With r2SCAN+rVV10, we obtain for the tetragonal S3 Sn2 Th3(112) surface (space group I4/mmm, tetragonal) a surface energy σ of 1.00 J m⁻².

Calculations on the tetragonal Bi1 In1 Pb2(110) surface (space group P4/mmm, tetragonal) with r2SCAN+rVV10 yield a surface energy σ of 0.48 J m⁻².

Calculations on the hexagonal scandium tribromide(21-30) surface (space group P63/mcm, hexagonal) with r2SCAN+rVV10 yield a surface energy σ of 0.11 J m⁻².

Calculations on the triclinic ordered Cs2Te1.5S1.5(011) surface (space group P1, triclinic) with r2SCAN+rVV10 yield a surface energy σ of 0.28 J m⁻².

With r2SCAN, we obtain for the monoclinic barium metasilicate(110) surface (space group C2/c, monoclinic) a surface energy σ of 0.67 J m⁻².

With r2SCAN, we obtain for the Ni2In-type MnCoSi(0001) surface (space group P63/mmc, hexagonal) (remark: perhaps lowered by a distortion) a surface energy σ of 1.50 J m⁻².

With r2SCAN, we obtain for the rhombohedral K1 Sc2 Te4(0001) surface (space group R-3m, rhombohedral) a surface energy σ of 0.22 J m⁻².

Calculations on the rhombohedral Ni3 O6 Si1(0001) surface (space group R3, rhombohedral) with r2SCAN+U yield a surface energy σ of 1.07 J m⁻².

Calculations on the rhombohedral Al1 C7 N1 Si7(11-20) surface (space group R3m, rhombohedral) with r2SCAN yield a surface energy σ of 2.90 J m⁻².

With r2SCAN+rVV10, we obtain for the orthorhombic Cu5 Rb3 Se5(132) surface (space group C2221, orthorhombic) a surface energy σ of 0.31 J m⁻².

With r2SCAN+rVV10, we obtain for the (211) surface of PbLa2Te4 (space group I-42d) a surface energy σ of 0.57 J m⁻².

With r2SCAN, we obtain for the hexagonal Mo1 N2 Zn1(10-15) surface (space group P63mc, hexagonal) (remark: may be polar) a surface energy σ of 2.28 J m⁻².

With r2SCAN, we obtain for the (010) surface of Cs4PrDy2BiSeS7 (space group Cm) a surface energy σ of 0.41 J m⁻².

Calculations on the (12-2) surface of HfZrO (space group P21/c) with r2SCAN yield a surface energy σ of 2.04 J m⁻².

With r2SCAN, we obtain for the hexagonal lutetium orthoborate(10-11) surface (space group P63/m, hexagonal) a surface energy σ of 1.27 J m⁻².

With r2SCAN, we obtain for the (110) surface of Fe7Ga4Al20 (space group Pm-3) (no spin) (remark: may be polar) a surface energy σ of 1.70 J m⁻².

Calculations on the tetragonal Ag2 Ge1 Mg1 S4(101) surface (space group I-4, tetragonal) with r2SCAN (remark: may be polar) yield a surface energy σ of 0.50 J m⁻².

Calculations on the rhombohedral Al2 As2 Ge2 Sr1(01-15) surface (space group R-3m, rhombohedral) with r2SCAN+rVV10 yield a surface energy σ of 0.89 J m⁻².

Calculations on the cubic Ga12 K4 P10 Zn1(100) surface (space group I-43m, cubic) with r2SCAN yield a surface energy σ of 0.89 J m⁻².

With r2SCAN, we obtain for the tetragonal dihafnium nitride(101) surface (space group P42/mnm, tetragonal) a surface energy σ of 2.56 J m⁻².

With r2SCAN+rVV10, we obtain for the orthorhombic As4 Ga2 Mg1 Si1(230) surface (space group Pmn21, orthorhombic) a surface energy σ of 0.76 J m⁻².

Calculations on the hexagonal Ge1 N2 Zr3(10-12) surface (space group P63/mmc, hexagonal) with r2SCAN yield a surface energy σ of 1.66 J m⁻².

With r2SCAN, we obtain for the hexagonal Al5 Ti1(0001) surface (space group P6322, hexagonal) a surface energy σ of 1.30 J m⁻².

With r2SCAN+rVV10, we obtain for the tetragonal ordered Mg0.5Cd0.25Zn0.25Se(102) surface (space group I-42m, tetragonal) a surface energy σ of 0.57 J m⁻².

Calculations on the (11-24) surface of LaBeSi (space group P63/mmc) with r2SCAN yield a surface energy σ of 1.32 J m⁻².

Calculations on the tetragonal La3 N5 Ru1(101) surface (space group P4/ncc, tetragonal) with r2SCAN+rVV10 yield a surface energy σ of 1.17 J m⁻².

Calculations on the rhombohedral Al9 Cu5 S20 Ti1(10-11) surface (space group R-3m, rhombohedral) with r2SCAN yield a surface energy σ of 0.56 J m⁻².

Calculations on the (100) surface of Cs3AsTe3 (space group P21/c) with r2SCAN+rVV10 yield a surface energy σ of 0.24 J m⁻².

With r2SCAN+rVV10, we obtain for the orthorhombic ordered Cs0.5K0.5AlO2(102) surface (space group Pbca, orthorhombic) a surface energy σ of 1.19 J m⁻².

With r2SCAN, we obtain for the rhombohedral beryllium aluminum oxide(11-20) surface (space group R-3, rhombohedral) a surface energy σ of 1.69 J m⁻².

Calculations on the (112) surface of RuBeP (space group Pnma) with PBEsol (remark: perhaps lowered by a distortion) yield a surface energy σ of 0.69 J m⁻².

Calculations on the trigonal Al1 As1 Ge2 Si2(11-22) surface (space group P3m1, trigonal) with r2SCAN (remark: may be polar) yield a surface energy σ of 1.21 J m⁻².